| Compound | Case | Method | Remark | Result |
|---|---|---|---|---|
| clean C54-TiSi2(001) slab | surface Ti atom (bonded to H and 8 Si, and to P of the adsorbate; level with the adsorbate-free surface's top heavy atom) beside reacted PH3 (split into PH2 (on Si and Ti) and H (on Si and Ti)), coverage 0.64 per nm² | r2SCAN+rVV10 | the thin slab distorts; the surface is metastable, as it has a lower form; other products may be lower | r(Ti-H) 1.99 angstrom; distance from Ti to its nearest bonded Si neighbour 2.58 angstrom; largest bond length d(Ti–Si) 3.06 angstrom; Ti–P(ads) bond length 2.55 angstrom |
| bare (100) face of TiN | surface Ti atom (bonded to H and 5 N; 0.1 Å above the adsorbate-free surface's top heavy atom) beside reacted HF (split into F (on Ti) and H (on Ti)), coverage 0.86 per nm² | r2SCAN+rVV10 | other products may be lower | r(Ti-H) 1.75 angstrom; distance from Ti to its nearest bonded N neighbour 2.11 angstrom; largest bond length d(Ti–N) 2.23 angstrom |